PBE0-D3(BJ)/SMD//B3LYP-D4 gives Si–N bond cleavage in Si(NH2)F2-N(SiH3)2 (a silicon nitride cluster model) by HF2⁻ with NH4⁺ in aqueous solution (3 further explicit waters, etchant at 1 mol/L, its parts already together, associative path) (remark: this method missed its lab check) a Gibbs energy of the fourth intermediate relative to the separated reactants (adduct, 25 °C) of -35.7 kJ/mol, a Gibbs energy of the fifth transition state relative to the separated reactants (Si-N breaks, 25 °C) of -22.6 kJ/mol and a Gibbs energy of the product complex relative to the separated reactants (25 °C) of -92.4 kJ/mol.